Calculated properties

| Crystal | Space group | Case | Theory | Remark | Result |
|---|---|---|---|---|---|
| hydroxylated monoclinic HfO$_2$($\bar{1}$11), with 2.3 terminal OH and 2.3 bridging OH per nm² | - | reaction O-H* + SiH2(NHtBu)2 → O-SiH2(NHtBu)* + tBuNH2 (first ligand exchange), 1.31 nm² cell | HSE06-D3(BJ)//r²SCAN+rVV10 | r2SCAN+rVV10 missed its lab check on barriers; a more strongly bound state lies off this path; the gas binds more strongly elsewhere, from where a barrier would be higher; the path ends above the lowest product, and the step's own rise may be far lower; the saddle may be that of another motion | overall energy barrier including desorption (largest rise from any state to a subsequent one) 0.94 eV |
| clean Rh(111) surface after uptake of 5.4 O atoms/nm² | - | reaction 1/2 O2(g) → O(surface), 0.75 nm² cell | rev-vdW-DF2//r²SCAN+rVV10 | r2SCAN+rVV10 missed its lab check; r2SCAN+rVV10's magnetism here may be an artefact | avg. reaction energy, zero to current coverage -2.08 eV; avg. reaction energy, initial coverage 4.0 nm⁻², final coverage as stated -1.75 eV |
| amorphous In-Zn-O with In:Zn = 2:1 | - | O atom (bonded to 3 In and 1 Zn; 3.90 Å from the defect) at an O vacancy holding one H (charge +1; as H on metal; the missing O was bonded to 4 In; nearest metals In at 2.1 Å, In at 2.2 Å, In at 2.4 Å, In at 2.8 Å and Zn at 3.7 Å) | DFT (r2SCAN) | not checked against measurements; a learned potential made the glass; the structure isn't a minimum in HSE06; without the cell's charged background, about 0.2 eV higher per unit of positive charge; with the core hole its sign may differ | initial-state chemical shift of the O 1s binding energy from its mean in the defect-free film -0.34 eV; defect-induced initial-state shift in the O 1s binding energy of the same atom 0.16 eV |
| reaction Co(acac)2* → Co(CH3C(O)CHC(CH2)O)(acac)* + H* on Co/Si-terminated CoSi(100) precovered with 3.8 I per nm² | - | 1.56 nm² cell, acac: acetylacetonate | rev-vdW-DF2 | the barrier may be too high, as the path starts above the reactants' lowest state; the search may have missed a lower arrangement of the layer | C-H bond length in the transition state (breaking bond) 1.66 Å; magnitude of the TS imaginary frequency with the slab atoms held fixed 1093 cm^-1; net Bader charge on the adsorbate in the activated complex -1.00 e; ΔE$_{ZPE}$‡ for the forward reaction -0.21 eV |
| Hf on Mo's site beside an adatom of H in free-standing monolayer 2H-MoTe2 | - | - | rev-vdW-DF2 | the same atoms are lower as another defect; not checked against measurements | formation energy when neutral (from hcp Hf, H2 gas and bcc Mo) -0.11 eV |
| Ge(111), with one Cl on each top Ge atom, after adsorbing 2.4 O per nm² | - | 1.25 nm² cell | r²SCAN+rVV10 | a rebuilt layer, which a real surface needn't reach | ⟨q$_{Bader}$⟩ before modification, surface Ge sites taking up 1 added O 0.26 e; avg. Bader partial charge, surface Ge carrying 1 added O, after modification 0.88 e; average initial length of the Ge–Ge back bonds left unbroken by the modification, for surface Ge atoms that bond to 1 added O 2.439 Å; mean bond distance from surface Ge carrying 1 added O to its back-bonded Ge neighbours, intact bonds, after modification 2.411 Å |
| GaSb | F$\bar{4}$3m, cubic | lattice Ga atom given an initial recoil energy, bonded to 4 Sb, 144-atom cell at 0 K, kicked along [-1 0.15 0.55], 46° from pointing at a bonded neighbour, on a line that passes 1.2 Å from the Sb atom 4.9 Å ahead, one trajectory after a recoil of 24.8 eV | r²SCAN molecular dynamics | - | PE at 653.06 fs, referenced to the perfect lattice 13.24 eV; PE at 976.9 fs, referenced to the perfect lattice 11.90 eV; PE at 1464.4 fs, referenced to the perfect lattice 9.01 eV; PE at 2196.99 fs, referenced to the perfect lattice 5.02 eV |
| C | Fd$\bar{3}$m, cubic | cleavage fracture along a (111) sheet of H_i defects, 36.48 H per nm² or 2 per primitive cell of the plane, neutral cell, cut between atomic planes 1.54 Å apart | r²SCAN+rVV10 on r²SCAN geometries | not checked against measurements; the guests by themselves already part the crystal | change in relaxed work of separation per H atom (bulk-to-surface segregation energy, negative if embrittling) -1.77 eV; relative change in relaxed cleavage energy compared with the pristine crystal -97.4 %; relaxed work of separation W$_{sep}$ (both surfaces combined) 0.275 J/m^2 |
| H$_2$O(ads) on Ir(111) (1.9 CH3C5H4/nm² preadsorbed) | - | 1.61 nm² cell | RPBE//rev-vdW-DF2 | the same calculation in rev-vdW-DF2 missed its lab check on clean surfaces | adsorption energy E$_{ads}$ (negative = bound) -0.12 eV |
| amorphous In-Ga-Zn-O (In:Ga:Zn = 5:1:6) | - | O atom (bonded to 3 In; 2.98 Å from the defect) at an O vacancy holding one H (charge -1; as H on metal; the missing O was bonded to 2 In and 2 Zn; nearest metals Zn at 2.0 Å, In at 2.0 Å, Zn at 2.2 Å, In at 2.4 Å and Zn at 3.1 Å) | HSE06 on r²SCAN geometries | such values missed their lab check; a learned potential made the glass; it may ionize in a larger cell; metals trap two of the electrons, and in HSE06 such forms are almost never as stable as charge +1 | ¹⁷O quadrupolar coupling constant C_Q 5.00 MHz |
| an O vacancy with added Cl near the interface of amorphous HfO2 on amorphous SiO2 | - | 0.3 Å into the amorphous HfO2 from interface 1 | hybrid DFT (HSE06) | one site in one model; a lower structure may be missing; not checked against measurements | Cl binding energy with E$_F$ at the valence band edge of a-HfO$_2$ (free-atom reference, positive = bound) 0.22 eV; Cl binding energy with E$_F$ at midgap of a-HfO$_2$ (free-atom reference, positive = bound) 3.00 eV |
| a shorted capacitor of wurtzite Al0.67Sc0.33N (0001) between Mo(110) electrodes | - | 8 cation planes thick, ordered alloy with zigzag chains of the rarer cation, at +2% biaxial strain, bcc Mo strained to fit the film, abrupt single-domain model, planes counted from the interface that the polarization points away from | r²SCAN+rVV10 | not checked against measurements; the electrode is strained by up to 5.7% | polar cation–anion off-centring along the film normal in cation layer 7 0.44 Å; polar cation–anion off-centring along the film normal in cation layer 8 0.46 Å |
| hydroxylated monoclinic ZrO$_2$ ($\bar{1}$11) with terminal OH, bridging OH and H$_2$O densities of 2.3, 2.3 and 2.3 nm⁻² respectively | - | reaction O-H* + Sn(NMe2)4 → O-Sn(NMe2)3* + HNMe2 (first ligand exchange), 1.33 nm² cell | RPBE//r²SCAN+rVV10 | not checked against measurements | adsorption energy prior to reaction, negative for binding 0.87 eV; reaction energy from separated reactants to separated products 0.68 eV; energy of the separated products relative to the separated reactants, at the best site found 0.50 eV; ΔE$_{rxn}$ from the separated reactants to the adsorbed products, prior to desorption 0.82 eV; E$_{des}$ of the gaseous product -0.14 eV |
| nitrided SiO$_2$ on the (0001) and (000-1) faces of 4H-SiC | - | C atom (bonded to 4 Si at 1.81 to 1.98 Å; 2.8 Å from the defect's centre; 1.3 Å into the 4H-SiC from the interface at the Si face (0001) of 4H-SiC) at interstitial H (charge +1; 1.5 Å into the amorphous SiO2 from the interface at the Si face (0001) of 4H-SiC) in a stack | HSE06 ΔSCF | atoms' shifts narrowly missed their lab check; one small model of the interface; includes a wider rearrangement of the stack; atoms move off their sites | E$_B$(C 1s, with defect) − E$_B$(C 1s, same atom without defect) 2.43 eV |
| HI* → H* + I* on Si-terminated tetragonal MoSi$_2$(112) with 14.5 preadsorbed O atoms per nm² | - | 1.24 nm² cell | optB88-vdW//rev-vdW-DF2 | the same calculation in rev-vdW-DF2 missed its lab check on clean surfaces' barriers; the surface itself rearranges; the layer rearranges into a lower form than its reference; the layer has a lower arrangement that the search missed; may include a further rebuilding of the surface | E$_a$ of the reverse step, with the products adsorbed apart as the reference 2.55 eV |
| 6-layer WS$_2$ stacked AbA CaC AbA CaC AbA BcB from the bottom up | - | sites lettered from the bottom, anions in capitals | rev-vdW-DF2 | not checked against measurements | lattice constant (fixed at the monolayer value) 3.170 Å; potential step (top vacuum minus bottom vacuum) -61.1 mV; vertical 2D polarization (up is positive) -0.541 pC/m |
| GaAlAs2 (P-4m2) with S on 6.25% of the As sites (1.4×10²¹ cm⁻³) | - | ordered alloy, periodic array of neutral dopants, at the undoped r2SCAN lattice, no spin-orbit coupling | TASK on r²SCAN geometries | not checked against measurements | penetration of the Fermi level into the rigid conduction band of the undoped host filled with as many electrons 0.586 eV; Fermi-level DOS of the undoped crystal in the rigid-band approximation (RBA) at the same electron density n 6.9e+21 per eV per cm³ |
| amorphous Ga-Zn-O with Ga:Zn = 1:2 | - | O atom (bonded to 1 Ga and 3 Zn; 2.93 Å from the defect) at an O vacancy (charge +2; the missing O was bonded to 2 Ga and 2 Zn; nearest metals Zn at 2.1 Å, Ga at 2.2 Å, Ga at 2.5 Å, Zn at 2.6 Å and Zn at 3.1 Å) | HSE06 on r²SCAN geometries | such values missed their lab check; a learned potential made the glass; includes a lasting rearrangement of the glass | ¹⁷O quadrupolar coupling constant C_Q -3.00 MHz |
| cubic In$_2$O$_3$ | - | gallium–silicon defect pair ($\mathrm{Ga_{In}}$–$\mathrm{Si_{In}}$), charge +1, on the In site with 6 O at 2.13 to 2.23 Å, atom: Ga with 5 O at 1.91 to 2.18 Å, part of the defect | DFT (r2SCAN) | - | ground-state partial charge on gallium from Bader analysis 1.94 e |
| the intermediate in the aqueous oxidation of the Si-Ge bond of SiH(GeH3)(OH)-GeH3 (a cluster model of SiGe) by peracetic acid with HF | - | 3 further explicit waters, etchant at 1 mol/L, its parts already together, multistep oxidation; at this point: adduct | ωB97M-V/SMD//B3LYP-D4 | - | Si(central)–Ge(leaving) Wiberg index 0.87; IAO net charge q(Si) of the central atom 0.86 e; IAO charge on the leaving Ge 0.15 e |
| SiFI* → SiI* + F* on Si-terminated HfSi(210) (b < c < a) | - | - | harmonic transition-state theory on r²SCAN+rVV10//rev-vdW-DF2 | the same calculation in rev-vdW-DF2 missed its lab check on barriers | log10 of the forward rate constant in s⁻¹ at 200 °C 8.1; log10 of the forward rate constant in s⁻¹ at 300 °C 8.9; log10 of the forward rate constant in s⁻¹ at 400 °C 9.5; log10 of the reverse rate constant in s⁻¹ at 300 °C, per site at unit coverages 7.0 |
| 4H-SiC | - | aluminum-on-silicon substitution, 4H polytype, charge 0, spin 1/2, on the hexagonal site of Si, about C1 symmetry, nucleus: C with 4 Si at 1.89 to 1.90 Å, 6.25 Å from the atom with the most spin | r²SCAN on HSE06 geometries | the cell is far too small for this state; sensitive to the k-mesh; rough, as it's sensitive to the k-mesh; in a test radical the isotropic part was over 25% off the all-electron value | ¹³C Fermi contact term a 5.88 MHz; ¹³C anisotropic hyperfine parameter b (A∥ = a + 2b) 4.38 MHz |
| bare TiO$_2$ anatase (101) surface | - | surface Ti atom (bonded to 3 O, and to N of the adsorbate; 0.9 Å above the adsorbate-free surface's top heavy atom) beside the adsorbed product of the step Hf(NMe2)3* → Hf(NMe2)2* + NMe2* (earlier: Hf(NMe2)4 dissociates at its bond to NMe2), coverage 0.86 per nm² | r²SCAN ΔSCF on r²SCAN+rVV10 geometries | its lab check passed, but had no case like this; the product may have lower forms; less sure, as electrons probably drifted into a level that the hole pulls down; less sure for a transition metal in a compound | Ti 2p3/2 chemical shift referenced to the substrate's own Ti 2p3/2 line -1.16 eV; final-state relaxation term in BE(Ti 2p3/2) − BE(substrate Ti 2p3/2) 0.20 eV |
| cubic rocksalt (B1) GaN with magnesium and germanium substituting 25% and 25% of the cations, respectively | - | stress-free, one quasi-random Ga24Mg12Ge12N48 cell | r²SCAN+rVV10 | - | average AIM (Bader) charge of Ga 1.74 e; average AIM (Bader) charge of Ge 2.11 e; average AIM (Bader) charge of Mg 1.72 e; average AIM (Bader) charge of N -1.82 e |
| Si₂Ge≡Si• centre near the interface of SiO$_2$ on Si$_{0.5}$Ge$_{0.5}$(001) pseudomorphically strained to Si | - | 0.8 Å into the Si0.5Ge0.5 from interface 2, total charge 0, reaction: Si• + HF → Si-F + H | HISS | one path at one site in one model; the bonds that change differ from those named; not checked against measurements | asymptotic reaction energy (separated reactants to separated products) 0.32 eV |
| ZrSiO4 | I41/amd | F on O's site next to Y on Zr's site, charge 0 | DFT (r2SCAN) | - | QTAIM charge of a single O atom 2.3 Å away from the defect centre -1.50 e; average net Bader charge of 2 oxygen atoms at a distance of 2.4 Å from the defect centre -1.51 e; average net Bader charge of 2 oxygen atoms at a distance of 2.5 Å from the defect centre -1.50 e; QTAIM charge of a single Si atom 2.8 Å away from the defect centre 3.19 e; QTAIM charge of a single Zr atom 3.0 Å away from the defect centre 2.75 e; QTAIM charge of a single O atom 3.2 Å away from the defect centre -1.51 e |
| C$_{96}$H$_{54}$ model of a-C:H at 36 at% H | - | reaction C=C + HBr → C(Br)-CH of one molecule with one C=C bond, at one 1.34 Å bond picked as typical, with the attacked C bonded to 1 H and 2 C, and the double bond's other C to 3 C at angles of 113° and 127° to the bond, in the product | r²SCAN+rVV10 | the glass is a bond-switching model | QTAIM charge of the attacked C center 0.00 e; atoms-in-molecules charge of the double bond's other C 0.00 e; Bader charge of the bromine from the molecule -0.15 e; net Bader charge on the transferring H 0.06 e |
| thermal ALD of Cu on Cu(111) from Cu(P(CH$_3$)$_3$)(acac), then Zn(C$_2$H$_5$)$_2$ | - | doses: 10 Pa for 2 s then 100 Pa for 10 s, with 5 s purges, acac: acetylacetonate | a mean-field microkinetic model on r²SCAN+rVV10//rev-vdW-DF2 (worse than guessing on published processes) | this model missed its lab check; the model has no sink for the precursor's carbon, so any that stays limits growth; unlimited, CVD-like growth from an endless supply of gas, off the film's composition, with solid C favoured; the co-reactant alone keeps depositing its own metal; the outcome rests on a by-product's vapour pressure, which is very unsure | net areal density of Cu atoms added per cycle at 200 °C 56000 atoms/nm²; net areal density of Cu atoms added per cycle at 400 °C 73 atoms/nm² |
| amorphous Ga-Zn-O with Ga:Zn = 5:1 | - | O atom (bonded to 2 Ga and 1 Zn at 1.81 to 1.97 Å), defect-free, quenched sample 8 | HSE06 on r²SCAN geometries | such values missed their lab check; a learned potential made the glass | ¹⁷O quadrupolar coupling constant C_Q 5.77 MHz |
| Re | P6$_3$/mmc, hexagonal | suspended (10$\bar{1}$1)-oriented film, 0.63 nm in thickness,, 6 atomic layers, both faces Re-terminated and cut 0.35 Å above the next layer, 300 K, current along [1-210], by projection on atomic spheres | DFT (r2SCAN) | - | fraction of the ballistic conductance carried by layer 1 from the top 18.9 %; fraction of the ballistic conductance carried by layer 2 from the top 18.8 %; fraction of the ballistic conductance carried by layer 3 from the top 12.3 %; fraction of the ballistic conductance carried by layer 4 from the top 12.3 %; fraction of the ballistic conductance carried by layer 5 from the top 18.7 %; fraction of the ballistic conductance carried by layer 6 from the top 18.9 % |
| amorphous In-Zn-O with In:Zn = 1:1 | - | metal with a share of the trapped electrons at an O vacancy holding one H (charge -1; with two electrons trapped on metals) | DFT (r2SCAN) | such values missed their lab check; a learned potential made the glass; most sites may ionize in a larger cell; most sites are probably less stable than at charge +1 | site-averaged magnitude of the ⁶⁷Zn NMR quadrupolar coupling C_Q (7 such Zn sites) 20.4 MHz; lower end of the range of ⁶⁷Zn C_Q magnitudes across 7 sites occupied by zinc 8.6 MHz; maximum magnitude of the ⁶⁷Zn quadrupolar coupling constant C_Q over 7 sites where that atom is Zn 42.0 MHz; 1σ scatter of absolute ⁶⁷Zn C_Q values over 7 sites occupied by Zn 10.6 MHz |
| amorphous Ga-Zn-O with Ga:Zn = 2:1 | - | O atom (bonded to 2 Ga and 1 Zn; 3.16 Å from the defect) at interstitial H (charge -1; as H on metal; nearest metals Ga at 1.6 Å, Ga at 2.5 Å, Ga at 2.9 Å, Ga at 3.0 Å and Ga at 3.2 Å) | LAK on r²SCAN geometries | such values missed their lab check; a learned potential made the glass; usually not the lowest form at this charge | ¹⁷O quadrupolar coupling constant C_Q 6.22 MHz |